DFT results

According to HSE06+D3(BJ), Zr6SeS3 (Amm2) has a ΔE_mix vs. I4/mmm Zr3Se2 and I4/mmm Zr3S2 of 13.39 meV per atom.

At the r2SCAN+rVV10 level, Zr3SeS (Cmcm) shows a ΔE_mix vs. I4/mmm Zr3Se2 and I4/mmm Zr3S2 of 16.11 meV per atom.